interstitial O at the asymmetric 48.9° Σ51 (1 -4 0)/(-10 -2 7) grain boundary in bcc Mo, position 23 in the MLIP stability order of 121 sites (most stable = 1), coverage of 0.81 solute atoms per nm² by PBEsol (remark: not checked against measurements) => segregation energy, E_seg = E(segregated) − E(most stable site in bulk Mo) -2.18 eV